Calculated properties

* diamond-cubic germanium, Ni interstitial (Niᵢ), at the measured lattice, charge 0: r²SCAN (remark: such values missed their lab check; one k-point can split like atoms by about 0.3 eV) initial-state Ge 2p binding-energy shift from the perfect crystal (mean over 6 atoms 2.4 Å from the defect's centre) -0.08 eV, initial-state Ge 2p binding-energy shift from the perfect crystal (one atom 3.6 Å from the defect's centre) 0.02 eV, initial-state Ge 2p binding-energy shift from the perfect crystal (mean over 7 atoms 3.7 Å from the defect's centre) -0.02 eV, initial-state Ge 2p binding-energy shift from the perfect crystal (mean over 3 atoms 4.7 Å from the defect's centre) 0.07 eV